First-principles data

[r2SCAN meta-GGA] Ag5Au2In (Pbam): distance between the nearest silver and gold atoms = 2.89 Å, distance between the nearest gold and indium atoms = 2.90 Å, NN Ag–Ag separation = 2.91 Å
[r2SCAN+rVV10] Tl3Fe2Se4 (C2/m): distance between the nearest iron and selenium atoms = 2.35 Å, distance between the nearest thallium and selenium atoms = 3.04 Å
[r2SCAN+rVV10] BN2H7 (Pbcn): distance between the nearest nitrogen and hydrogen atoms = 1.02 Å, distance between the nearest boron and hydrogen atoms = 1.21 Å
[r2SCAN meta-GGA] NaIrIO6 (P312): distance between the nearest iodine and oxygen atoms = 1.93 Å, distance between the nearest iridium and oxygen atoms = 1.99 Å, distance between the nearest sodium and oxygen atoms = 2.41 Å
[r2SCAN+U] vanadium(IV) carbonate (I-42d): distance between the nearest carbon and oxygen atoms = 1.27 Å, distance between the nearest vanadium and oxygen atoms = 1.86 Å
[r2SCAN+rVV10] La3PdN (P2/m): distance between the nearest lanthanum and nitrogen atoms = 2.54 Å, distance between the nearest lanthanum and palladium atoms = 2.93 Å
[r2SCAN meta-GGA] Sr3Au9In2 (Immm): NN Au–Au separation = 2.72 Å, distance between the nearest gold and indium atoms = 2.81 Å, distance between the nearest strontium and gold atoms = 3.25 Å
[r2SCAN meta-GGA] RuIrTe4 (P21/c): distance between the nearest ruthenium and tellurium atoms = 2.65 Å, distance between the nearest iridium and tellurium atoms = 2.68 Å
[r2SCAN meta-GGA] Zn3(PO4)2 (P-1): distance between the nearest phosphorus and oxygen atoms = 1.52 Å, distance between the nearest zinc and oxygen atoms = 1.93 Å
[r2SCAN meta-GGA] Ba2MnZrS6 (P21/c): distance between the nearest manganese and sulfur atoms = 2.38 Å, distance between the nearest zirconium and sulfur atoms = 2.54 Å, distance between the nearest barium and sulfur atoms = 3.15 Å
[r2SCAN+rVV10] Cs2MnU2Te6 (C2/m): distance between the nearest manganese and tellurium atoms = 2.95 Å, distance between the nearest uranium and tellurium atoms = 3.06 Å, distance between the nearest cesium and tellurium atoms = 3.79 Å
[r2SCAN+U+rVV10] molybdenum(V) chloride (P-1): distance between the nearest molybdenum and chlorine atoms = 2.27 Å
[r2SCAN+U] RbBe2MoF8 (R-3): distance between the nearest beryllium and fluorine atoms = 1.48 Å, distance between the nearest molybdenum and fluorine atoms = 2.07 Å, distance between the nearest rubidium and fluorine atoms = 2.92 Å
[r2SCAN+rVV10] LiHgPaCl6 (P-31c): distance between the nearest lithium and chlorine atoms = 2.56 Å, distance between the nearest protactinium and chlorine atoms = 2.56 Å, distance between the nearest mercury and chlorine atoms = 3.55 Å
[r2SCAN+rVV10] CsAs4O6I (P6/mmm): distance between the nearest arsenic and oxygen atoms = 1.81 Å, distance between the nearest cesium and oxygen atoms = 3.26 Å, distance between the nearest arsenic and iodine atoms = 3.62 Å
[r2SCAN+U] LiMn3(HPO4)2(PO4) (C2/c): distance between the nearest hydrogen and oxygen atoms = 1.07 Å, distance between the nearest phosphorus and oxygen atoms = 1.51 Å, distance between the nearest lithium and oxygen atoms = 2.14 Å, distance between the nearest manganese and oxygen atoms = 2.15 Å
[r2SCAN meta-GGA] TaNi9Ge2 (P4/mmm): distance between the nearest nickel and germanium atoms = 2.48 Å, NN Ni–Ni separation = 2.50 Å, distance between the nearest tantalum and nickel atoms = 2.53 Å
[r2SCAN meta-GGA] YTh4S5 (I4/m): distance between the nearest yttrium and sulfur atoms = 2.76 Å, distance between the nearest thorium and sulfur atoms = 2.85 Å
[r2SCAN+rVV10] Ba2CaInTe5 (Cmc21): distance between the nearest indium and tellurium atoms = 2.74 Å, distance between the nearest calcium and tellurium atoms = 3.09 Å, distance between the nearest barium and tellurium atoms = 3.44 Å
[r2SCAN+rVV10] CsAl(NH2)4 (P4/n): distance between the nearest nitrogen and hydrogen atoms = 1.01 Å, distance between the nearest aluminum and nitrogen atoms = 1.85 Å, distance between the nearest cesium and nitrogen atoms = 3.36 Å
[r2SCAN+rVV10] LuAgP2S6 (P-31c): distance between the nearest phosphorus and sulfur atoms = 2.03 Å, distance between the nearest lutetium and sulfur atoms = 2.69 Å, distance between the nearest silver and sulfur atoms = 2.79 Å
[r2SCAN+rVV10] C14H8CuF4N4O4 (P-1): distance between the nearest nitrogen and hydrogen atoms = 1.03 Å, distance between the nearest carbon and hydrogen atoms = 1.08 Å, distance between the nearest carbon and oxygen atoms = 1.24 Å, distance between the nearest carbon and nitrogen atoms = 1.33 Å, distance between the nearest carbon and fluorine atoms = 1.34 Å, NN C–C separation = 1.36 Å
[r2SCAN meta-GGA] La4Pd12Sn (Im-3m): distance between the nearest palladium and tin atoms = 2.65 Å, NN Pd–Pd separation = 2.76 Å, distance between the nearest lanthanum and palladium atoms = 3.08 Å
[r2SCAN meta-GGA] MnAu5Bi (P4/mmm): NN Au–Au separation = 2.85 Å, distance between the nearest manganese and gold atoms = 2.85 Å, distance between the nearest gold and bismuth atoms = 3.04 Å